First-principles data

Q: What does r2SCAN meta-GGA give for orthorhombic RuPd2Pt6 (Immm, no. 71)?
A: The lattice parameter along the a axis is 3.922 Å, the b-axis length is 8.277 Å, the length of lattice vector c is 8.341 Å, the ρ is 18.20 g/cm^3 and the average distance from each atom to its closest neighbor is 2.732 Å.